Within DFT-PBE, NaFe2S4 (P2/m) is found to have a DOS near E_F (about ±0.2 eV) of 0.736 states/eV per atom, a degree of spin polarisation around E_F of -95.06 % and a max. atomic spin moment m_s of 1.378 μB.
Within rev-vdW-DF2, Cd4SnSeTe4 (P4mm) (on the lattice of Pb4SnSeTe4) is found to have an average nearest-neighbor distance of 2.928 Å and a mean Cd-site bond distance (CN = 4) of 2.967 Å.
SnCdO2 (P4mm) was studied in DFT (LDA), where its orientationally averaged effective hole mass (harmonic average) equals 0.613 m0.
Within DFT-r2SCAN, La3Si2N3O4 (I-4m2, No. 119) (at the lattice parameters of La3Ti2N3O4) is found to have an average nearest-neighbor distance of 2.149 Å and a mean Si-site bond distance (CN = 5) of 1.937 Å.